First-principles data

La3PdZn (100) (C2/m, #12), 8.2 Å slab by r2SCAN → mean nearest-neighbour (NN) spacing 2.939 Å, film thickness t from the outermost nuclear positions 6.992 Å, minimum distance between any two atoms 2.547 Å
K2PtSb2 (100) (Cmcm, #63), 13.8 Å slab by HSE06 → mean nearest-neighbour (NN) spacing 2.956 Å, film thickness t from the outermost nuclear positions 13.05 Å, minimum distance between any two atoms 2.646 Å
PbClI (100) (P4/nmm, #129), 11.8 Å slab by r2SCAN → mean nearest-neighbour (NN) spacing 3.012 Å, film thickness t from the outermost nuclear positions 11.05 Å, minimum distance between any two atoms 2.761 Å
Cr8N (100) (P42/mnm, #136), 8.2 Å slab by r2SCAN → mean nearest-neighbour (NN) spacing 2.112 Å, film thickness t from the outermost nuclear positions 6.781 Å, minimum distance between any two atoms 1.842 Å
Cu2HgSnS4 (Pmn21), (110) surface, 10.1 Å film by r2SCAN → mean nearest-neighbour (NN) spacing 2.295 Å, film thickness t from the outermost nuclear positions 9.464 Å, minimum distance between any two atoms 2.197 Å
Rh2CoAl (110) (Fm-3m, #225), 8.3 Å slab by r2SCAN → mean nearest-neighbour (NN) spacing 2.517 Å, film thickness t from the outermost nuclear positions 6.332 Å, minimum distance between any two atoms 2.479 Å
BaCa (110) (P4/nmm, #129), 9.9 Å slab by r2SCAN → mean nearest-neighbour (NN) spacing 3.890 Å, film thickness t from the outermost nuclear positions 7.037 Å, minimum distance between any two atoms 3.731 Å
LiLaAg2P2 (P-3m1), (10-10) surface, 7.4 Å film by PBEsol → mean nearest-neighbour (NN) spacing 2.541 Å, film thickness t from the outermost nuclear positions 5.810 Å, minimum distance between any two atoms 2.406 Å
Mo2IrNiGe2 (P-4m2), (001) surface, 18.9 Å film by r2SCAN → mean nearest-neighbour (NN) spacing 2.537 Å, film thickness t from the outermost nuclear positions 16.58 Å, minimum distance between any two atoms 2.490 Å
Sc3RuGa2Al3 (10-10) (P-62m, #189), 22.9 Å slab by r2SCAN → mean nearest-neighbour (NN) spacing 2.641 Å, film thickness t from the outermost nuclear positions 21.71 Å, minimum distance between any two atoms 2.519 Å
Mn2FeAs (110) (F-43m, #216), 10.0 Å slab by PBEsol (remark: doubtful) → mean nearest-neighbour (NN) spacing 2.385 Å, film thickness t from the outermost nuclear positions 8.216 Å, minimum distance between any two atoms 2.322 Å
RbLiPbCl6 (11-20) (P312, #149), 9.9 Å slab by HSE06 → mean nearest-neighbour (NN) spacing 2.508 Å, film thickness t from the outermost nuclear positions 10.16 Å, minimum distance between any two atoms 2.175 Å